HSE run on 4H-SiC (P6_3mc), Al-F pair (Al_{Si}–F_{i}), on the hexagonal site of Si, net spin 0 μB at charge 0 and 1 μB at charge -1, in a metastable form at charge 0 (remark: one charge is never the lowest (negative U); the carrier changes its orbital on the way; one vibration describes it poorly; such barriers missed their lab check, and real ones can be far lower) finished: classical capture barrier from the configuration-coordinate curves (hole capture at charge -1) = 0.00 eV
HSE run on corundum (Al2O3), Te on the O site (TeO), net spin 1 μB at charge -1 and 0 μB at charge -2 (remark: one charge is never the lowest (negative U); such barriers missed their lab check, and real ones can be far lower) finished: classical capture barrier from the configuration-coordinate curves (electron capture at charge -1) = 0.23 eV